Calculated properties

Task: estimate the rVV10 result for Ge2NiH6 in P-3m1.
Answer: volume 10 Å³/atom